DFT results

Ru2Al3 in I4/mmm, interstitial C (C_i), P_CH4 = P_H2 = 1 bar, solid solution only, compounds not considered by PBEsol on rescaled r²SCAN geometries (remark: not checked against measurements) → log10 of the equilibrium concentration of dissolved C in atoms per host atom at 100 °C -29.2, log10 of the equilibrium concentration of dissolved C in atoms per host atom at 400 °C -14.1, log10 of the equilibrium concentration of dissolved C in atoms per host atom at 800 °C -6.8
divanadium nitride (V2N) in P-31m, interstitial C (C_i), P_CH4 = P_H2 = 1 bar, solid solution only, compounds not considered by r²SCAN (remark: not checked against measurements; the lowest interstitial has a host atom off its site, which may take a high barrier to reach; in the undisturbed crystal it would dissolve less, bind to vacancies more strongly and perhaps move faster) → log10 of the equilibrium concentration of dissolved C in atoms per host atom at 100 °C -6.7